DFT results

DFT-HSE06 gives a (10-11) slab of Na2Li2PbSb2 (R-3m) (8.4 Å slab) a CBM depth below vacuum of 3.1 eV.
DFT-r2SCAN gives the neutral sulfur vacancy in braggite (PdPt3S4) (relative to the pure elements, supercell of 32 atoms) an E_f of 3.8 eV.
DFT-PBEsol gives a (100) slab of NaNpCO5 (Pmn21) (4.9 Å slab) an ionization energy of 3.4 eV.
MS-B86bl gives the neutral titanium vacancy in YTiPt6 (P4/mmm) (relative to the pure elements, supercell of 32 atoms) (remark: doubtful: it includes the strain energy of another functional's geometry) an E_f of 5.0 eV.
r²SCAN+SOC predicts that zirconium at the tantalum position in Ta2Co (I4/mcm) (1 out of 16) has a substitution energy of 0.4 eV.
DFT-HSE06 predicts that a neutral Fe-on-Ge antisite (6-fold site) in CuFe2Ge2 (Pmma) (30-atom cell, from the pure elements) (remark: doubtful: it includes the strain energy of another functional's geometry) has an E_f of 0.2 eV.
DFT-PBEsol predicts that the neutral zirconium vacancy (next to 4 Mg and 8 Zr) in MgZr3 (P4/mmm) (simulation box of 36 atoms) has a density of states within about 0.4 eV of the Fermi energy of 1.002 states/eV per atom.
DFT (LDA) predicts that rock salt GaP (Fm-3m) has a density of states within about 0.4 eV of the Fermi energy of 0.463 states/eV per atom.
DFT-HSE06 gives a (101) slab of MnAl (P4/mmm) (8.5 Å slab) (remark: doubtful: it includes the strain energy of another functional's geometry) a γ_surf of 1.3 J m-2.
DFT-r2SCAN gives gold at the platinum position in L12 Pt3In (Pm-3m) (1 out of 24) a substitution energy of 0.3 eV.
r²SCAN+SOC predicts that gold at the zinc position in LaZnC (C2/m) (1 out of 8) (remark: doubtful: it includes the strain energy of another functional's geometry) has a substitution energy of -0.9 eV.
DFT-r2SCAN gives a (010) slab of Fe2PtNi4 (Cm) (5.1 Å slab) a density of states within about 0.2 eV of the Fermi energy of 0.809 states/eV per atom, a spin polarisation near the Fermi level of -60.22 % and a maximum local spin moment of 3.392 Bohr magnetons.
DFT-r2SCAN gives a (110) slab of Cs2KIrF6 (Fm-3m) (6.4 Å slab) a calculated VBM–CBM gap of 2.8 eV.
DFT-PBEsol gives Pt3NiAl5 (P3m1) an atomic volume of 17 Å3/atom.
DFT-HSE06 gives Co substituting for V in VIn2AlO6 (R3) (1 in 4) a net magnetic moment of the simulation cell (spin only) of 8 Bohr magnetons and a maximum local spin moment of 2.667 Bohr magnetons.
WC gives bismuth at the germanium position (site 2 of 3) in Nb2W2Ge3Si5 (Pmm2) (1 out of 6) a density of states within about 0.4 eV of the Fermi energy of 0.287 states/eV per atom.
DFT-PBEsol predicts that a (100) slab of TaW6 (I4/mmm) (6.3 Å slab) has a work function φ of 4.2 eV.
DFT-r2SCAN gives molybdenum at the silicon position in K2NiF4-type Ca2SiO4 (1 out of 5) a lattice parameter a of 3.644 Å, a c of 11.70 Å, an average distance from the impurity site to the 6 nearest atoms of 1.976 Å and a per-atom volume change ΔV/V_0 of 4.890 %.
SevenNet-0 (machine-learned potential) predicts that a (001) slab of YIrO4 (P21/c) (10.8 Å slab) has a γ_surf of 0.9 J m-2.
DFT-PBEsol predicts that a (001) slab of Cs2AgCl (Cmcm) (9.8 Å slab) has a CBM depth below vacuum of 1.9 eV.
DFT (LDA) predicts that the neutral silicon vacancy (5-fold site) in Ba2Al4Si3Ge (P-4m2) (relative to the pure elements, supercell of 30 atoms) (remark: doubtful: it includes the strain energy of another functional's geometry) has an E_f of 2.0 eV.
r²SCAN+rVV10 gives MnCuGa (P-62m) a magnetic moment per atom of 1.2 Bohr magnetons per atom.
HSEsol predicts that a (010) slab of AlNbO4 (C2/c) (10.1 Å slab) has a CBM depth below vacuum of 3.6 eV.
r²SCAN+rVV10 gives the neutral hafnium vacancy in Mg3Hf2TaN6 (C2/m) (simulation box of 36 atoms) a density of states within about 0.4 eV of the Fermi energy of 0.269 states/eV per atom.